Calculated properties

formula  symmetry  system  functional  remark  Be 1s initial-state CLS vs. Be_Ga (q = -1) [eV]  final-state screening term in ΔEB(Be 1s) relative to Be_Ga(q = -1) [eV]
wurtzite GaN  P63mc  Be on Ga's site next to O on N's site, charge 0, atom: Be with 3 N at 1.73 Å, part of the defect  r2SCAN ΔSCF  such values missed their lab check, which had only other elements; functionals differ on Be's initial-state shifts  0.57  0.29